Formula	Symmetry	Case	Method	Remark	Result
tetragonal Ge₂CO₂	I4̄m2	isolated sheet, thickness of 5 layers	PBE+D3(BJ)	-	cleavage energy Ecl 0.38 J m-2
Cd3ZnSSe3	R3m	neutral Cd vacancy, 32-atom cell, from the pure elements	PET-OMat-S (machine-learned potential)	-	formation enthalpy 3.24 eV
orthorhombic WNbO₄(100) surface	Cmmm	slab thickness = 14.0 Å	DFT (LDA)	-	density of electronic states g(E) within roughly 0.2 eV on either side of the Fermi level 0.522 states/eV per atom
rhombohedral yttrium monochloride	R3̄m	isolated sheet, thickness 1 layer	MACE-MPA-0 (machine-learned potential)	doubtful: it includes the strain energy of another functional's geometry	E_form -1.60 eV/atom